DFT results

Formula; Case; Method; Remark; Result
TiN(111) covered by a complete O layer continuing the N sublattice, with H on one third of the O atoms; "tricarbonyl(trimethylenemethane)ruthenium adsorbed on a full inhibitor layer of 3-hexyne (bound by hexyne + H* → C6H11*; 3.1 per nm²), supercell area 1.62 nm², p_gas = 10 Pa"; transition-state theory on r²SCAN+rVV10; "not checked against measurements; with estimated vibrations"; lg θeq for molecular adsorption at 250 °C, with no reactions considered -10.2
bare Mo(110) surface; "reaction Ru(tmm)(CO)3 → C7H5O3Ru* + H* (by C-H scission; Ru(tmm)(CO)3 = tricarbonyl(trimethylenemethane)ruthenium) at a full inhibitor layer of acetic acid (bound by AcOH → C2H3O* + O* + ½ H2; 3.9 per nm²), less one molecule per cell,, supercell area 1.54 nm², p_gas = 10 Pa"; transition-state theory on r²SCAN+rVV10; "not checked against measurements; with estimated vibrations"; "log10[k(250 °C)/s⁻¹] for the adsorbed precursor state reacting 4.3; log10 of the reaction probability at 250 °C -7.7"
a-HfO₂ (6.7 OH/nm²); "HfCl4 adsorbed on a full inhibitor layer of methanethiol (bound by MeSH + OH* → CH3S* + H2O; 3.3 per nm²), less one molecule per cell,, supercell area of 1.19 nm²"; transition-state theory on HSE06-D3(BJ)//r²SCAN+rVV10; "not checked against measurements; one patch of a glass that a learned potential made; with estimated vibrations"; "activation energy of non-dissociative desorption at 250 °C (Arrhenius) 1.88 eV; log10 of the rate constant for non-dissociative desorption in s⁻¹ at 150 °C -4.6; log10 of the rate constant for non-dissociative desorption in s⁻¹ at 250 °C -0.3; log10 of the rate constant for non-dissociative desorption in s⁻¹ at 350 °C 2.6"
bare Cu(111) surface; (benzene)(1,3-cyclohexadiene)ruthenium adsorbed, supercell area 0.88 nm², p_gas = 10 Pa; transition-state theory on optB88-vdW//r²SCAN+rVV10; not checked against measurements; lg θeq for molecular adsorption at 250 °C, with no reactions considered -6.0